Within DFT-r2SCAN, Sr3PbS4 in I4/mmm is found to have a ΔEf of -2.02 eV atom⁻¹.